formula  space group  functional  density of states within about 0.2 eV of the Fermi level [states/eV per atom]
Pt₆Ba₂GeAs  #166  OFR2  0.417